Calculated properties

Cs2Ho2NpSe6 in C2/m by r2SCAN+rVV10 => Np-site m_spin magnitude (incl. SOC, excl. 4f moments) 2.91 μB